{"formula": "HfO₂ (hafnia)", "sg": "Pca2₁, #29", "case": "F_O–N_O center, most stable geometry for each charge state", "xc": "DD-r2SCAN", "remark": "not checked against measurements", "relaxation volume in charge state -2 with the Fermi level at the valence band maximum [Å³]": 8.0, "relaxation volume at charge -2, Fermi level at the bottom of the conduction band [Å³]": 4.4, "rate of change of the formation energy with equibiaxial tensile strain in (001), charge -2, Fermi level at the top of the valence band [meV/%]": -49, "rate of change of formation energy with axial tensile strain, stress applied along [100] only, charge -2, electron chemical potential at the valence band maximum [meV/%]": 12}